formula; symmetry; case; method; remark; result
Li/V co-doped rocksalt AlN with 4.17% Li and 4.17% V on the cation sites; -; no applied stress, one SQS realization with cell contents Al44Li2V2N48; r2SCAN; not checked against measurements; lattice constant a 4.050 Å
MoOCl* → MoCl* + O* on Mo(110) precovered with 10.7 O/nm²; -; lateral cell area: 1.12 nm²; optB88-vdW//rev-vdW-DF2; "the same calculation in rev-vdW-DF2 missed its lab check on clean surfaces' barriers; the layer has a lower arrangement that the search missed; the barrier may be too high, as the path starts above the reactants' lowest state; the saddle has no imaginary mode on a rigid slab; the layer rearranges into a higher form than its reference, and a lower one may exist"; energy of the transition state less that on the clean surface, both relative to the gas 2.23 eV
planar-constrained hexagonal h-Al0.75Sc0.25N with 8.33% of the cations replaced by Y; -; on a wurtzite-phase (0001) template at +1% epitaxial strain, single quasirandom Al32Sc12Y4N48 supercell; LDA; not checked against measurements; "lattice constant a 3.298 Å; lattice constant c 4.441 Å"
the gas-phase protolysis Co(CH2CHCH2)(CO)3 + HCl → CoCl(CO)3 + CH3CHCH2; -; -; PW6B95-D3(BJ)//ωB97X-D3(BJ); the same calculation in ωB97M-V missed its lab check on transition metals' reaction enthalpies; reaction enthalpy at 298 K -77.2 kJ/mol
an extra Sn atom in amorphous Si3N4; -; mean over cells' lowest sites; r2SCAN; "not checked against measurements; a learned potential made the glass; the guest binds to a flaw of the glass in some cells; a charge between them is left out, as it didn't stay on the guest"; transition level above valence band (+2/0) 1.43 eV
unimolecular decomposition of NbF2Cl2(g) to NbFCl2(g) and F(g); -; -; B2GP-PLYP-D3(BJ)//ωB97X-D3(BJ); not checked against measurements; bond dissociation energy at 0 K 5.57 eV
chlorine-passivated Si(100)-2×1 surface with a single Cl on every dimer atom; -; "surface Si atom (bonded to 3 Si, and to C of the adsorbate; 1.9 Å below the adsorbate-free surface's top heavy atom) beside reacted AlMe3 (split into C2H6AlCl (with Cl from the slab, with no bond to the surface) and CH3 (on Si)), adsorption density 0.85 nm⁻²"; HSE06 ΔSCF on r2SCAN+rVV10 geometries; "its lab check passed, but had no case like this; other products may be lower"; "core-level Si 2p3/2 binding energy (from the vacuum level of the adsorbate-free surface, calibrated to one measured line) 105.27 eV; core-level Si 2p3/2 binding-energy shift (relative to the substrate's own line) 0.20 eV"
monoclinic ordered Sc0.125Al0.875N; Cm; Sb substitutional on Al, chemically ordered alloy, 2a site, 4 N neighbors, mean bond length 1.91 Å; r2SCAN; -; "Bader charge of the Sb atom (defect charge +2) 2.36 e; Bader charge of the Sb atom (defect charge +1) 1.83 e; Bader charge of the Sb atom (defect charge 0) 1.47 e; Bader charge of the Sb atom (defect charge -1) 0.95 e; Bader charge of the Sb atom (defect charge -2) 0.41 e"
N2O adsorbed on fluorinated monoclinic ZrO2(-111), with 18.0 F per nm²; -; coverage 0.75 per nm², intact; RPBE-D3//r2SCAN+rVV10; "not checked against measurements; the surface is metastable, as it has a lower form"; adsorption energy (negative if bound) -0.07 eV
4H-CSi; -; native C interstitial complexed with an O interstitial defect, 4H polytype, charge +2, on the C site with 4 Si at 1.88 to 1.90 Å, atom: Si with 1 O at 1.67 Å and 3 C at 1.83 to 1.87 Å, 1.7 Å from the defect; r2SCAN ΔSCF; "such values missed their lab check; the frozen core may make Si's shifts 10 to 20% too large"; "core-level Si 2p binding-energy shift (relative to the same site in the perfect crystal) 1.45 eV; core-level Si 2p binding-energy shift (relative to the mean over Si's sites in the perfect crystal) 1.47 eV; initial-state part of the Si 2p shift (relative to the same site in the perfect crystal) 1.28 eV; final-state (screening) part of the Si 2p shift (relative to the same site in the perfect crystal) 0.17 eV"
the reaction RuH(PF2)(PF3)* → RuH(PF3)* + PF2* on Ru(0001); -; -; harmonic transition-state theory on rev-vdW-DF2; "this method missed its lab check on barriers; a bond is so stretched that an adsorbate may be little more than its pieces; a ligand is bound by another atom than usual; the barrier may be too low, as DFT didn't follow the whole path; an earlier saddle may be higher"; log10 of the backward rate constant in s⁻¹ (300 °C, per site at unit coverages) 5.9
orthorhombic GePdTi; Pnma; r2SCAN-relaxed structure, b < a < c; HSE06 + Boltzmann transport with a constant mean free path; "the same calculation in r2SCAN missed its lab check; its Fermi surface is small, so slight doping could change this greatly; this method found a gap on its coarse mesh, which may be false"; "apparent carrier density from the size of the mean Hall coefficient at 295 K 0.0769 ×10²² cm⁻³; Hall mobility at 295 K per nm of mean free path 3.40 cm²/(V s)"
free-standing Hf0.5Zr0.5O2 slab (parent phase: polar orthorhombic Pca21, orientation: (101), cation layers: 8); -; polar direction c, Hf/Zr/Hf/Zr plane sequence, per 37 Å² cell the positive face gains 1 Cl⁻ and the negative face an equal number of H⁺; r2SCAN+rVV10; not checked against measurements; "mean bond length in cation layer 7 (counted from the polarization's positive face) 2.134 Å; mean bond length in cation layer 8 (counted from the polarization's positive face) 2.071 Å"
Ga2O3 in the amorphous state; -; "Ga atom (bonded to 4 O; 3.66 Å from the defect) at an O vacancy holding one H (charge -1; as H on metal; the missing O was bonded to 3 Ga; nearest metals Ga at 1.5 Å, Ga at 1.7 Å, Ga at 2.2 Å, Ga at 2.9 Å and Ga at 3.4 Å)"; HSE06 on r2SCAN geometries; "such values missed their lab check; a learned potential made the glass; metals trap two of the electrons, and in HSE06 such forms are almost never as stable as charge +1; includes a lasting rearrangement of the glass"; quadrupole coupling C_Q of ⁷¹Ga -11.8 MHz
a-In-Zn-O (cation ratio In:Zn = 5:1); -; "O atom (bonded to 3 In and 1 Zn; 2.60 Å from the defect) at an O vacancy holding two H (charge 0; as two H on metals; the missing O was bonded to 4 In and 1 Zn; nearest metals Zn at 1.7 Å, In at 2.4 Å, In at 2.6 Å, In at 2.7 Å and In at 2.7 Å)"; r2SCAN; "such values missed their lab check; a learned potential made the glass"; "quadrupole coupling C_Q of ¹⁷O -2.06 MHz; field-gradient asymmetry η 0.52"
an O vacancy holding two H in amorphous In-Ga-Zn oxide (In:Ga:Zn = 2:3:1); -; -; r2SCAN; "a learned potential made the glass; not checked against measurements; the RPA puts such levels lower in energy"; "standard deviation over sites of the transition level (+2/0) 0.14 eV; standard deviation over sites of the transition level (+2/0, after any downhill hop at each charge) 0.20 eV"
cubic CoSi2; Fm-3m; Na substitutional on Si; optB86b-vdW on r2SCAN geometries; not checked against measurements; solution energy (against bulk Na and bulk Si) 3.19 eV
bare MgO(100); -; "surface O atom (bonded to H and 5 Mg; donating an H bond to F; 0.1 Å above the adsorbate-free surface's top heavy atom) beside reacted HF (split into F (on Mg) and H (on O)), coverage 0.71 per nm²"; r2SCAN+rVV10; other products may be lower; "bond length O-H 1.04 Å; shortest bond length O-Mg 2.06 Å; longest bond length O-Mg 2.38 Å; hydrogen-bond length from H to its acceptor (donated to F) 1.39 Å"
gaseous CHI3; -; name: triiodomethane; ωB97M-V without VV10//ωB97X-D3(BJ); -; dipole moment 0.57 D
bare Cu(111); -; "reaction HfCp(NMe2)3 → C11H22HfN3* + H* (by C-H scission; HfCp(NMe2)3 = (cyclopentadienyl)tris(dimethylamido)hafnium), 0.88 nm² cell"; RPBE//r2SCAN+rVV10; r2SCAN+rVV10 missed its lab check on barriers; transition-state energy (relative to the separated reactants) 1.37 eV
atomic Cl adsorbed on Si-terminated C54-TiSi2(111) precovered with 10.3 Cl per nm²; -; lateral cell area: 1.36 nm²; r2SCAN+rVV10//rev-vdW-DF2; "the same calculation in rev-vdW-DF2 missed its lab check on clean surfaces; the surface itself rearranges; the layer rearranges into a lower form than its reference; the layer has a lower arrangement that the search missed; may include a further rebuilding of the surface"; "adsorption energy (negative if bound) -3.01 eV; change in adsorption energy from the clean surface (positive if weaker) 0.31 eV"
interstitial H in amorphous InGaZnO4; -; charge -1, with H bonded to Zn at 1.59 Å, In at 2.15 Å, and 2.61 Å from the nearest O; r2SCAN; "a learned potential made the glass; this method's wavenumbers just missed their lab check"; "highest harmonic wavenumber of H 1652 cm-1; Bader charge of H -0.42 e"
alpha-quartz SiO2; P3221; P on Si's site next to interstitial H, charge +1, spin 1/2, about C1 symmetry, nucleus: H with 1 O at 0.96 Å, part of the defect, 3.22 Å from the atom with the most spin; r2SCAN on HSE06 geometries; this charge is never the stable one; "isotropic ¹H hyperfine coupling a 0.01 MHz; axial ¹H hyperfine coupling b (A∥ = a + 2b) 1.31 MHz; net spin on the atom (in its Voronoi cell) 0.001 electrons"
acid hydrolysis of the Si–N bond in the silicon nitride cluster model Si(NH2)(OH)2-NH2 by H3O⁺ in aqueous solution; -; 3 additional explicit H₂O, etchant at 1 mol L⁻¹, associative reaction path; ωB97M-V/SMD//B3LYP-D4; this method missed its lab check; "electronic energy of the third intermediate relative to the separated reactants (adduct) -160.8 kJ/mol; electronic energy of the fourth transition state relative to the separated reactants (Si-N breaks) -116.7 kJ/mol; electronic energy of the product complex relative to the separated reactants -180.8 kJ/mol"